CH$_3$NH$_2$ on Mo(110) was studied in rev-vdW-DF2, where its zero-point energy change on adsorption equals 0.07 eV, its net Bader charge on the adsorbate equals 0.04 e, its work function change on adsorption (one adsorbate per 1.12 nm²) equals -0.79 eV and its highest harmonic wavenumber of the adsorbate equals 3384 cm-1.